Simulation summary

Compound; Space group; Functional; θD from elastic constants [K]
CsMgBi; P4/nmm, tetragonal; r2SCAN; 139.3
anti-Ruddlesden-Popper Sr4Sb2O; I4/mmm, tetragonal; PBE; 255.6